Calculated properties

| compound | space group | method | remark | result |
|---|---|---|---|---|
| monoclinic Mn₃O₈Sr₂ | C2/m | r2SCAN+U | - | zz component of the Sr electric-field-gradient tensor in its principal axis system -11.6 ×10²¹ V/m²; quadrupole asymmetry parameter for strontium 0.27; Sr quadrupolar coupling magnitude 85.2 MHz; highest nuclear quadrupole resonance frequency of strontium 14.1 MHz |
| tetragonal Hf₂Zr | I4/mmm | r2SCAN | - | ε″ (interband, 0.5 eV) 31; ε″ (interband, 0.75 eV) 25; ε″ (interband, 1 eV) 31; ε″ (interband, 1.25 eV) 29; ε″ (interband, 1.5 eV) 23; ε″ (interband, 2 eV) 14 |
| orthorhombic In₄NdNi | Cmcm | r2SCAN | - | bare Drude plasma energy 4.17 eV; lowest of the three principal unscreened plasma energies 3.21 eV; lowest bulk plasmon energy 12.18 eV; localized surface plasmon resonance quality factor −ε1/ε2 at 633 nm 0.08; fraction of incident sunlight absorbed by an opaque specimen 36 %; visible light transmission (VLT) through a 10 nm film 17 % |
| CaAg2Sn2 | I4/mmm | r2SCAN | - | Ag 4d orbital occupancy per atom 9.8; EF-referenced center of mass of the occupied Ag 4d partial DOS -5.00 eV; Sn 5s orbital occupancy per atom 1.6; EF-referenced center of mass of the occupied Sn 5s partial DOS -7.54 eV; Sn 5p orbital occupancy per atom 3.4; EF-referenced center of mass of the occupied Sn 5p partial DOS -2.50 eV |
| monoclinic C₄H₃FN₂O₂ | P2₁/c | r2SCAN+rVV10 | - | average electron effective mass 4.40 m₀ |
| rhombohedral Pt₂Te₃ | R-3m | r2SCAN+rVV10 | metallic, and in good metals electrons carry most of the heat | κe at room temperature (Wiedemann–Franz, r2SCAN) 27 W/(m K); Pugh ratio (K/G) 1.75; P-wave velocity VP 3.22 km s⁻¹; S-wave velocity VS 1.84 km s⁻¹; Debye-averaged speed of sound 2.04 km s⁻¹; TD 211 K; minimal lattice thermal conductivity (k_min) 0.46 W/(m K) |
| orthorhombic ordered AgTe₀.₅Se₀.₅S | Cmc2₁ | HSE06 | - | calculated bandgap energy 1.87 eV |
| C14 Co₂Ta | - | r2SCAN + SOC | - | orbital contribution to the Ta magnetic moment with spins oriented along the c axis -0.012 μ_B; μ_orb of Ta (spins ∥ a) -0.007 μ_B |